DFT results

SevenNet-l3i5 (machine-learned potential) gives VNi<sub>2</sub>Si (space group P2<sub>1</sub>/m) (remark: without LO-TO splitting) a top zone-centre optical mode of 392 cm⁻¹.